At the DFT-PBEsol level, monoclinic Hf4Zr3TiO4 (space group Cm) shows a formation enthalpy of -1.8 eV/atom.

According to HSE12s, tetragonal YIr2GaSi (space group P4/nmm) has a computed bandgap energy of 0.0 eV.

At the optB88-vdW level, a neutral O self-interstitial (O_i) in rhombohedral double perovskite Ba2BiTaO6 (40-atom cell, chemical potentials of the pure elements) (remark: doubtful: it includes the strain energy of another functional's geometry) shows an E_f of 0.7 eV.

At the DFT-HSE06 level, orthorhombic Sc6Ag5Cu (space group Immm) shows a DOS within ~0.4 eV of E_F of 0.573 states/eV per atom.

At the r2SCAN+D3(BJ)-ATM level, the trigonal CdGa2HfO6(11-20) surface (space group P-3m1) (5.1 Å slab) shows a VBM depth below vacuum of 6.0 eV.

At the DFT-r2SCAN level, gold on the tellurium site in α-tellurium(IV) oxide (1 in 8) shows a ΔE_sub of 4.3 eV.

At the PET-OMAD-S (machine-learned potential) level, hexagonal Mg2InN (space group P6_3/mmc) shows a K_0 of 64 GPa.

According to HSEsol, the eta-manganese(II) nitride(110) surface (5.9 Å slab) (remark: not the ground state) has a total magnetic moment per atom of 2.5 μ_B/atom.

According to DFT-r2SCAN, rhombohedral Ni2AuIn4 (space group R-3m) has a formation enthalpy of -0.2 eV/atom.

At the DFT-PBEsol level, hexagonal SrIn5 (space group P6/mmm) shows a formation enthalpy of -0.3 eV/atom.

According to DFT-r2SCAN, a neutral Cu vacancy (site 1 of 2) in ZrCu6Ga6 (space group C2/m) (26-atom cell, from the pure elements) has an E_f of 0.8 eV.

According to DFT-PBEsol, the (110) surface of Nb5In (space group P4/mmm) (7.2 Å film) has an E_surf of 2.2 J/m2.